Calculated properties

compound; symmetry; functional; remark; highest optical phonon frequency at Γ [cm^-1]
Cr₂Mn; Cmcm; r²SCAN; without LO-TO splitting; 335